Calculated properties

PBEsol predicts that HfO2: polar orthorhombic HfO2 with 1 H added, in charge state +1, structure b92a80 has an energy relative to the initial configuration of -0.73 eV.

PBEsol predicts that Si: the Si(001) surface with 1 Cl, 1 F and 2 H added, structure 48e024 has an energy relative to the initial configuration of -2.58 eV.

PBEsol predicts that Al2O3: α-Al2O3 with 1 Cl and 1 N added, and 3 O removed, structure e13791 has an energy relative to the initial configuration of -0.17 eV.

PBEsol predicts that SiC: 4H-SiC with 2 O and 1 H added, structure 88e129 has an energy relative to the initial configuration of -0.42 eV.